DFT results

With r2SCAN+rVV10, we obtain for Cs3Lu3Hf2S10 in Cm a lowest optical vibration at Γ of 38 cm⁻¹ and a highest vibration at Γ, with the longitudinal shift of 326 cm⁻¹. With r2SCAN+rVV10, we obtain for monoclinic RbBiCl2F2 in P21/m a lowest optical vibration at Γ of 26 cm⁻¹ and a highest vibration at Γ, with the longitudinal shift of 505 cm⁻¹. With r2SCAN+rVV10, we obtain for tetragonal β-Bi2O3 a lowest optical vibration at Γ of 29 cm⁻¹ and a highest vibration at Γ, with the longitudinal shift of 649 cm⁻¹. Calculations on monoclinic SrP2O6 in P21/c with r2SCAN+rVV10 yield a lowest optical vibration at Γ of 48 cm⁻¹ and a highest vibration at Γ, with the longitudinal shift of 1341 cm⁻¹. With r2SCAN+rVV10, we obtain for orthorhombic CsNaPdP2 in Cmcm a lowest optical vibration at Γ of -31 cm⁻¹ and a highest vibration at Γ, with the longitudinal shift of 500 cm⁻¹. With r2SCAN+rVV10, we obtain for CaSnTe2 in R-3m a lowest optical vibration at Γ of 60 cm⁻¹ and a highest vibration at Γ, with the longitudinal shift of 215 cm⁻¹. Calculations on rhombohedral KAsF6 in R-3 with r2SCAN+rVV10 yield a lowest optical vibration at Γ of 60 cm⁻¹ and a highest vibration at Γ, with the longitudinal shift of 743 cm⁻¹. With r2SCAN+rVV10, we obtain for orthorhombic Na2TiAs2 in Ibam a lowest optical vibration at Γ of 59 cm⁻¹ and a highest vibration at Γ, with the longitudinal shift of 398 cm⁻¹. With r2SCAN+rVV10, we obtain for monoclinic MgHgCd2Te4 in C2 a lowest optical vibration at Γ of -21 cm⁻¹ and a highest vibration at Γ, with the longitudinal shift of 267 cm⁻¹. Calculations on rhombohedral RbGeCl3 in R3c with r2SCAN+rVV10 yield a lowest optical vibration at Γ of 35 cm⁻¹, a highest vibration at Γ, with the longitudinal shift of 314 cm⁻¹ and a mean frequency of the polar vibrations of 78 cm⁻¹. With r2SCAN+rVV10, we obtain for orthorhombic CsCdAuSe2 in Cmme a lowest optical vibration at Γ of 38 cm⁻¹ and a highest vibration at Γ, with the longitudinal shift of 238 cm⁻¹. With r2SCAN+rVV10, we obtain for monoclinic Tl2Ag2ThTe4 in C2/m a lowest optical vibration at Γ of 28 cm⁻¹ and a top vibration frequency of 154 cm⁻¹. With r2SCAN+rVV10, we obtain for monoclinic RuAsP in P2/m a lowest optical vibration at Γ of 161 cm⁻¹, a highest vibration at Γ, with the longitudinal shift of 449 cm⁻¹ and a mean frequency of the polar vibrations of 237 cm⁻¹. With r2SCAN+rVV10, we obtain for Ge4Si in I41/a a lowest optical vibration at Γ of 104 cm⁻¹ and a highest vibration at Γ, with the longitudinal shift of 399 cm⁻¹. With r2SCAN+rVV10, we obtain for triclinic TlTaI2Cl6 in P-1 a lowest optical vibration at Γ of 13 cm⁻¹ and a highest vibration at Γ, with the longitudinal shift of 379 cm⁻¹. With r2SCAN+rVV10, we obtain for monoclinic LiNbI2Cl6 in P2/m a lowest optical vibration at Γ of 22 cm⁻¹ and a highest vibration at Γ, with the longitudinal shift of 400 cm⁻¹.